DFT results

[r²SCAN] Ca6N2Se3 (space group R-3c): electron band mass = 0.33 m₀
[r²SCAN+U] Ra3Fe2CmO9 (space group P-3m1): electron band mass = 0.76 m₀
[r²SCAN] UTa2O8 (space group C2/m): electron band mass = 47.00 m₀
[r²SCAN] orthorhombic lutetium tungstate: electron band mass = 1.80 m₀
[r²SCAN+rVV10] C14H18N2O3S (space group P-1): electron band mass = 8.00 m₀
[r²SCAN+rVV10] Cs2GdScS4 (space group P-3m1): electron band mass = 0.67 m₀
[r²SCAN] Sm3Re2O9 (space group P-1): electron band mass = 2.50 m₀
[r²SCAN] FrNa2Be6(BO3)5 (space group C2): electron band mass = 0.54 m₀
[r²SCAN] ScSbO4 (space group Cmmm): electron band mass = 0.38 m₀
[r²SCAN] NpAm6O12 (space group R-3): electron band mass = 2.90 m₀
[r²SCAN] TbTmO2(OH)2 (space group Pm): electron band mass = 0.48 m₀
[r²SCAN+U+rVV10] Mn(H2PO4)2·4H2O (space group P-1): electron band mass = 0.50 m₀
[r²SCAN+rVV10] CsRb4CuP2 (space group P63/mmc): electron band mass = 0.31 m₀
[r²SCAN] TlHgRu2O8 (space group C2/m): electron band mass = 2.70 m₀
[r²SCAN+rVV10] CeHICl (space group P63mc): electron band mass = 49.00 m₀
[r²SCAN+rVV10] RbNaAsH (space group P3m1): electron band mass = 0.26 m₀
[r²SCAN+rVV10] AsClF2 (space group Ama2): electron band mass = 0.96 m₀
[r²SCAN] Na2Cr2AsSe6 (space group C2/m): electron band mass = 1.80 m₀
[r²SCAN] Li2LaYSe4 (space group P2/m): electron band mass = 0.54 m₀
[r²SCAN+U+rVV10] C6H10CoO6 (space group C2/c): electron band mass = 14.00 m₀
[r²SCAN] YCu2ScO2Se2 (space group P4mm): electron band mass = 1.40 m₀
[r²SCAN] LaAgF4 (space group P4/mmm): electron band mass = 0.58 m₀
[r²SCAN] Na2PtSe2 (space group Cmc21): electron band mass = 0.58 m₀
[r²SCAN] Nd2HgO4 (space group C2/m): electron band mass = 1.20 m₀
[r²SCAN] BaSrPuN3 (space group C2/c): electron band mass = 2.80 m₀
[r²SCAN] barium zirconium oxide (BaZrO3) (space group R-3): electron band mass = 0.70 m₀
[r²SCAN+rVV10] YPaS4 (space group C2/m): electron band mass = 5.10 m₀
[r²SCAN+U] FeBPO4(OH)2 (space group P3221): electron band mass = 29.00 m₀
[r²SCAN+rVV10] CsScNpSe5 (space group Cmcm): electron band mass = 11.00 m₀
[r²SCAN] AgV2O6 (space group P-1): electron band mass = 2.10 m₀
[r²SCAN+rVV10] C9H6AuClN3PS3 (space group P-1): electron band mass = 8.70 m₀
[r²SCAN] silver metasilicate (Ag2SiO3) (space group P212121): electron band mass = 0.51 m₀